La2GaAlO6 (space group P4/mmm) was studied in PET-OMat-S (machine-learned potential), where its elastic constant C44 equals 119.0 GPa, its Voigt-Reuss-Hill Poisson ratio ν_VRH equals 0.250, its polycrystalline longitudinal sound velocity equals 6.974 km/s, its transverse acoustic velocity vT in polycrystalline form equals 4.026 km/s and its elastic Debye temperature θD equals 589.0 K.

RuCoIrSi6 (ruthenium cobalt iridium silicide) (space group P3m1, no. 156) was studied in PET-OMat-S (machine-learned potential), where its elastic constant C44 equals 58.36 GPa.

BaAl2Te4 (barium aluminum telluride) (space group I422, no. 97) was studied in PET-OMat-S (machine-learned potential), where its elastic constant C44 equals 14.57 GPa, its Voigt-Reuss-Hill Poisson ratio ν_VRH equals 0.248, its polycrystalline longitudinal sound velocity equals 2.862 km/s, its transverse acoustic velocity vT in polycrystalline form equals 1.657 km/s and its elastic Debye temperature θD equals 164.8 K.

the Ca-Bi compound Ca5Bi3 (space group P63/mcm, no. 193) was studied in PET-OMAD-S (machine-learned potential), where its elastic constant C44 equals 20.43 GPa, its Voigt-Reuss-Hill Poisson ratio ν_VRH equals 0.212, its polycrystalline longitudinal sound velocity equals 3.471 km/s, its transverse acoustic velocity vT in polycrystalline form equals 2.098 km/s and its elastic Debye temperature θD equals 218.9 K.

Within GFN1-xTB (tight binding), Al4PAs3 (space group R3m) is found to have an elastic constant C44 of 25.80 GPa.

NbSiC2 (space group P3m1, no. 156) was studied in PET-OMat-S (machine-learned potential), where its elastic constant C44 equals 25.03 GPa.

Within EAM (force field), the Fe-Co-Ni compound Fe3Co2Ni (space group P-3m1, no. 164) is found to have an elastic constant C44 of 52.90 GPa, a Voigt-Reuss-Hill Poisson ratio ν_VRH of 0.342, a polycrystalline longitudinal sound velocity of 5.438 km/s, a transverse acoustic velocity vT in polycrystalline form of 2.665 km/s and an elastic Debye temperature θD of 395.7 K.

the Co-Al compound Co2Al (space group P-3m1, no. 164) was studied in EAM (force field), where its elastic constant C44 equals 44.57 GPa, its Voigt-Reuss-Hill Poisson ratio ν_VRH equals 0.357, its polycrystalline longitudinal sound velocity equals 5.983 km/s, its transverse acoustic velocity vT in polycrystalline form equals 2.819 km/s and its elastic Debye temperature θD equals 408.5 K.